When In4NAs3 in #25 is calculated with r²SCAN+D3(BJ)-ATM+SOC, the energy of formation is -0.20 eV per atom.
When ZrIrRhIn in I-4m2 is calculated with DFT-LDA, the energy of formation is -0.73 eV per atom.
We ran r²SCAN on Ti2Cr in #63 and found that its energy of formation is 0.16 eV per atom.
When Hg3Mg3ZnSe7 in #146 is calculated with SOGGA (remark: doubtful: it includes the strain energy of another functional's geometry), the energy of formation is -0.64 eV per atom.